DFT results

Formula, Symmetry, System, Theory, Remark, Result
Cu2O(100) with 5.6 bridging OH per nm² (a model of copper's native oxide) versus amorphous SiO2 with 4.1 OH per nm², -, "initial uptake of bis(cyclopentadienyl)dihydridomolybdenum with no inhibitor, precursor at 10 Pa", transition-state theory on rev-vdW-DF2//r2SCAN+rVV10 (no better than guessing on published processes), "this method missed its lab check on sticking probabilities; first steps on ideal surfaces, not a film's selectivity; one patch of a glass that a learned potential made; the limits are for a further step that takes 1 s or no time; the slab has a lower form; this approach missed its lab check on selectivity; uptake on SiO2 may be too high; uptake on oxidised Cu may be too low", lower limit of log10 of the uptake rate on oxidised Cu over that on SiO2 (150 °C) -10.9; lower limit of log10 of the uptake rate on oxidised Cu over that on SiO2 (250 °C) -8.9; lower limit of log10 of the uptake rate on oxidised Cu over that on SiO2 (350 °C) -6.6; upper limit of log10 of the uptake rate on oxidised Cu over that on SiO2 (150 °C) -7.9; upper limit of log10 of the uptake rate on oxidised Cu over that on SiO2 (250 °C) -6.5; upper limit of log10 of the uptake rate on oxidised Cu over that on SiO2 (350 °C) -5.5
"PF3* on N-precovered Mo(110), 4.6 N nm⁻²", -, surface cell area 1.75 nm², rev-vdW-DF2, this method missed its lab check on clean surfaces; the search may have missed a lower arrangement of the layer, adsorption energy (negative if bound) -1.59 eV
hydrogen-free a-SiOC containing 9 at.% carbon (Si42C10O64 cell), -, "reaction Si-C + HF → Si-F + H-C of one molecule with one Si-C bond, one typical bond, r(Si–C) = 1.89 Å, CN(attacked Si) = 3 O + 1 C, CN(leaving C) = 4 Si, θ at C = 107°, 114°, 117° relative to the bond", transition-state theory on r2SCAN+rVV10, not checked against measurements; the glass is a bond-switching model; may be several orders of magnitude too high; no tunnelling or back reaction, "log10 of the rate constant in s⁻¹ (once the molecule is beside the bond, 25 °C) -24.9; log10 of the rate per bond in s⁻¹ (in equilibrium with the gas at 1 bar, 25 °C) -25.5"
reaction H2* → 2 H* on Ru/Si-terminated CsCl-type RuSi(110), -, -, rev-vdW-DF2, -, H-H distance in the transition state (breaking bond) 1.32 Å; magnitude of the transition state's imaginary frequency (rigid slab) 645 cm-1; net Bader charge on the adsorbate in the transition state -0.12 e; zero-point correction to the forward barrier -0.07 eV
gaseous SiMe3(NEt2), -, -, PBE0-D3(BJ), -, Si-C distance (centre to ligand) 1.878 Å; Si-N distance (centre to ligand) 1.729 Å; intrinsic atomic orbital charge on the central Si 1.28 e; Bader charge on the central Si 2.94 e
one H2 molecule on free-standing pristine hexagonal bilayer SiO2, -, in its well within the opening, r2SCAN+rVV10, -, distance of its centre of mass from the sheet's mid-plane 0.03 Å; acute angle between the molecule's axis and the sheet's normal 1 degrees; Bader charge of the molecule 0.00 e; shortest distance from the molecule's H to the sheet's O 3.07 Å; shortest distance from the molecule's H to the sheet's Si 3.26 Å; H-H bond length in the molecule 0.745 Å
hexagonal gallium nitride, -, "nitrogen–hydrogen complex (N_i–H_i), charge +1, spin 1/2, about C1 symmetry, nucleus: Ga with 4 N at 1.89 to 1.99 Å, 2.73 Å from the atom with the most spin", HSE06, -, quadrupole coupling eQVzz/h of ⁶⁹Ga 49.9 MHz; field-gradient asymmetry η 0.26; net spin on the atom (in its Voronoi cell) 0.021 electrons; net s spin on the atom (in its PAW sphere) 0.004 electrons; net p spin on the atom (in its PAW sphere) 0.018 electrons; net d spin on the atom (in its PAW sphere) 0.008 electrons
a parallel bilayer of WSe2 midway between AbA BcB and AbA CaC stacking, -, "sites lettered from the bottom, anions in capitals", RPA@PBEsol on r2SCAN+rVV10 geometries, "not checked against measurements; sensitive to the layer spacing, which this method didn't relax", energy relative to AbA BcB stacking 14.10 meV per unit cell
pyrite-type SiP2, Pa-3, -, r2SCAN+rVV10//rev-vdW-DF2, not checked against measurements, harmonic free energy of formation at 200 °C (from solid Si and black phosphorus) -0.162 eV/atom; harmonic free energy of formation at 300 °C (from solid Si and black phosphorus) -0.159 eV/atom; harmonic free energy of formation at 400 °C (from solid Si and black phosphorus) -0.157 eV/atom
extra H atom at an interstitial site near the amorphous Al2O3/amorphous In3GaZn2O8 interface, -, "0.2 Å inside a-Al2O3 from interface 2, coordinated by 1 O (q = +1) or 1 Ga (q = -1)", HSE06, one site in one model, "net spin moment (charge state +1) 0.00 μB; length of the H atom's shortest bond, to O (charge state +1) 0.972 Å; intrinsic atomic orbital (IAO) charge of the H atom (charge state +1) 0.40 e"
CH3N(CH2)CH2CHN(C)CH3 adsorbed on Al/Co-terminated CoAl(110), -, -, r2SCAN+rVV10//rev-vdW-DF2, the same calculation in rev-vdW-DF2 missed its lab check; the slab's lower magnetic state isn't used, "formation energy (against CH4(g), NH3(g) and H2(g)) 6.40 eV"
gas-phase electron-impact dissociative ionization e + WCl3Br → WCl2Br⁺ + Cl + 2e, -, -, ωB97M-V//ωB97X-D3(BJ), not checked against measurements; a ground state's spin is unsure, thermochemical threshold energy at 0 K 12.04 eV